Calculated properties

## non-crystalline In–Ga–Zn oxide with [In]:[Ga]:[Zn] = 2:1:2, Zn atom (with a share of the trapped electrons; neighbours O at 1.94, 1.99 and 2.03 Å; nearest metal In at 2.56 Å; 1.8 Å from the defect) at an O vacancy (charge 0; the missing O was bonded to 2 In and 2 Zn; nearest metals Zn at 1.8 Å, In at 1.9 Å, Zn at 2.2 Å, In at 2.5 Å and In at 2.9 Å)
HSE06 ΔSCF on r²SCAN geometries results
remark: not checked against measurements; a learned potential made the glass; it may ionize in a larger cell
Zn 2p XPS binding energy shift vs. the mean over Zn atoms in the defect-free film: -0.29 eV

## low-density a-InGaZnO4 (ρ = 5.24 g/cm³), Zn atom (with a share of the trapped electrons; neighbours O at 1.92, 1.94 and 2.02 Å; nearest metal In at 2.64 Å; 1.94 Å from the defect) at an O vacancy holding one H (charge -1; as H on metal; the missing O was bonded to 1 In, 1 Ga and 1 Zn; nearest metals In at 1.5 Å, Ga at 1.7 Å, Zn at 1.9 Å, Zn at 3.4 Å and Zn at 3.4 Å)
LAK ΔSCF on r²SCAN geometries results
remark: not checked against measurements; a learned potential made the glass; metals trap two of the electrons, and in HSE06 such forms are almost never as stable as charge +1; without the cell's charged background, about 0.2 eV higher per unit of positive charge
Zn 2p XPS binding energy shift vs. the mean over Zn atoms in the defect-free film: -0.26 eV